Calculated properties

Ti$_{3}$NbO$_{8}$ [C2/m, monoclinic], under biaxial strain of -1.2% in the (001) plane by DFT-PBE → maximum distance from Nb to its first-shell neighbors 2.019 Å, ε$_{⊥}$ (normal to the (001) plane) 1.437 %
Hf2Nb3 [Fmmm], +1.5% biaxial strain in the (100) plane by DFT-PBE → maximum distance from Nb to its first-shell neighbors 3.527 Å, ε$_{⊥}$ (normal to the (100) plane) -2.030 %
NbTaP$_{2}$ [Imm2, orthorhombic], under biaxial strain of +0.5% in the (010) plane by DFT (LDA) → maximum distance from Nb to its first-shell neighbors 2.516 Å, ε$_{⊥}$ (normal to the (010) plane) -0.407 %
NbTaP$_{4}$ [Cm, monoclinic], uniaxial [100] strain of +2.4% by DFT-PBEsol → maximum distance from Nb to its first-shell neighbors 3.236 Å, average lateral strain -0.516 %
Nb$_{2}$Ta$_{2}$HfC$_{5}$ [Cm, monoclinic], under biaxial strain of +0.8% in the (001) plane by DFT-PBEsol → maximum distance from Nb to its first-shell neighbors 2.272 Å, ε$_{⊥}$ (normal to the (001) plane) -0.399 %
Mo$_{2}$W$_{2}$Nb [Cm, monoclinic], under biaxial strain of +2.4% in the (001) plane by DFT (r2SCAN) → maximum distance from Nb to its first-shell neighbors 2.840 Å, ε$_{⊥}$ (normal to the (001) plane) -2.138 %
Ta2NbWMo2 [Cmm2] by DFT (r2SCAN) → maximum distance from Nb to its first-shell neighbors 2.817 Å
niobium pentoxide (Nb$_{2}$O$_{5}$) [Pmmn, orthorhombic], uniaxial [001] strain of +2% by DFT-PBEsol (remark: doubtful) → maximum distance from Nb to its first-shell neighbors 2.258 Å
CaTaNb2O6 [Amm2], -3% biaxial strain in the (100) plane by DFT-PBEsol → maximum distance from Nb to its first-shell neighbors 2.143 Å, ε$_{⊥}$ (normal to the (100) plane) 2.266 %
NbTi$_{4}$N$_{5}$ [C2/m, monoclinic], uniaxial [100] strain of -2% by DFT-PBE → maximum distance from Nb to its first-shell neighbors 2.182 Å, average lateral strain 0.571 %
AlCoNb [Amm2, orthorhombic], uniaxial [010] strain of +0.5% by DFT-PBEsol → maximum distance from Nb to its first-shell neighbors 3.257 Å, average lateral strain -0.110 %
baddeleyite-type NbNO, uniaxial [001] strain of +1.5% by DFT-PBE → maximum distance from Nb to its first-shell neighbors 2.230 Å, average lateral strain -0.328 %
niobium dioxide (NbO$_{2}$) [C2/m, monoclinic], under biaxial strain of +0.75% in the (001) plane by DFT-PBE → maximum distance from Nb to its first-shell neighbors 2.578 Å, ε$_{⊥}$ (normal to the (001) plane) -0.579 %
NbTi3Si4 [Pmmm], +0.5% biaxial strain in the (001) plane by DFT-PBEsol → maximum distance from Nb to its first-shell neighbors 2.878 Å, ε$_{⊥}$ (normal to the (001) plane) -0.516 %
NbTaZrN$_{3}$ [C2/c, monoclinic], uniaxial [001] strain of +1% by DFT-PBE → maximum distance from Nb to its first-shell neighbors 2.333 Å, average lateral strain -0.306 %
Sr2Nb2O7 [Cmc21] by DFT (r2SCAN) → maximum distance from Nb to its first-shell neighbors 2.319 Å